DFT (r2SCAN) predicts that a (10-10)-oriented Y2ZrIr3 surface (space group P63/mmc, hexagonal) (14.6 Å slab) has a mean distance to the nearest neighbour of 2.761 Å, a distance between the film's outermost nuclei of 13.24 Å and a shortest distance between two atoms of 2.548 Å.
DFT (r2SCAN) predicts that the (100) surface of YbRu2Si2 (space group I4/mmm) (8.3 Å film) has a mean distance to the nearest neighbour of 2.492 Å, a distance between the film's outermost nuclei of 6.236 Å and a shortest distance between two atoms of 2.326 Å.
DFT (r2SCAN) predicts that a (11-20)-oriented NiAgCu2 surface (space group R3m, rhombohedral) (7.9 Å slab) has a mean distance to the nearest neighbour of 2.450 Å, a distance between the film's outermost nuclei of 7.186 Å and a shortest distance between two atoms of 2.340 Å.
DFT (r2SCAN) gives a (001)-oriented Nb5Se4 surface (space group I4/m, tetragonal) (6.8 Å slab) a mean distance to the nearest neighbour of 2.617 Å, a distance between the film's outermost nuclei of 5.583 Å and a shortest distance between two atoms of 2.590 Å.
DFT (r2SCAN) gives a (111)-oriented Rb2NbCl6 surface (space group Fm-3m, cubic) (5.7 Å slab) a mean distance to the nearest neighbour of 2.638 Å, a distance between the film's outermost nuclei of 2.792 Å and a shortest distance between two atoms of 2.422 Å.
DFT (r2SCAN) predicts that the (001) surface of B19 VPt (space group Pmma) (14.2 Å film) has a mean distance to the nearest neighbour of 2.656 Å, a distance between the film's outermost nuclei of 12.48 Å and a shortest distance between two atoms of 2.639 Å.
DFT (r2SCAN) gives a (100)-oriented Mg2ScZn surface (space group I4/mmm, tetragonal) (11.3 Å slab) a mean distance to the nearest neighbour of 2.874 Å, a distance between the film's outermost nuclei of 9.231 Å and a shortest distance between two atoms of 2.767 Å.
HSE06+D3 predicts that a sheet of ReSTe (space group P-1) (1 layer) has a mean distance to the nearest neighbour of 2.431 Å, a height between the outermost atoms of 3.460 Å, a lattice constant a of 6.641 Å and a lattice constant b of 6.868 Å.
DFT (r2SCAN) gives a (101)-oriented YB4 surface (space group P4/mbm, tetragonal) (5.2 Å slab) a mean distance to the nearest neighbour of 1.845 Å, a distance between the film's outermost nuclei of 4.513 Å and a shortest distance between two atoms of 1.531 Å.
DFT (PBEsol) gives a (100)-oriented BaCo2Ge2 surface (space group I4/mmm, tetragonal) (7.9 Å slab) a mean distance to the nearest neighbour of 2.479 Å, a distance between the film's outermost nuclei of 5.404 Å and a shortest distance between two atoms of 2.236 Å.
DFT (PBEsol) gives a (100)-oriented VRhAs surface (space group Pnma, orthorhombic) (9.1 Å slab) a mean distance to the nearest neighbour of 2.372 Å, a distance between the film's outermost nuclei of 7.208 Å and a shortest distance between two atoms of 2.275 Å.
HSE06+D3 predicts that an atomically thin sheet of HgBr2 (space group P-3m1, trigonal) (3L) has a mean distance to the nearest neighbour of 2.826 Å, a height between the outermost atoms of 15.83 Å and a mean spacing of the layers of 6.346 Å.